{"formula": "wurtzite AlN", "case": "yttrium substitutional on aluminum neighboring a zinc substitutional on aluminum, charge +1, spin 1, about C1 symmetry, nucleus: Al with 4 N at 1.87 to 1.91 Å, 4.61 Å from the atom with the most spin", "xc": "DD-PBE0 on HSE06 geometries", "remark": "the isotropic part lacks core polarization", "isotropic hyperfine parameter a for ²⁷Al [MHz]": -12.2, "axial part b of the aluminum-27 hyperfine interaction (A∥ = A_iso + 2b) [MHz]": 0.55}
{"formula": "theta-Al2O3", "sg": "C2/m", "case": "Mg on Al's site next to interstitial H, charge +1, spin 1/2, on the Al site with 6 O at a mean 1.93 Å, about C1 symmetry, nucleus: Al with 4 O at 1.73 to 1.83 Å, 1.83 Å from the atom with the most spin", "xc": "r²SCAN on HSE06 geometries", "remark": "HSE06, which gave the structure, may spread the hole too far; the isotropic part lacks core polarization", "isotropic hyperfine parameter a for ²⁷Al [MHz]": -19.1, "axial part b of the aluminum-27 hyperfine interaction (A∥ = A_iso + 2b) [MHz]": 0.78}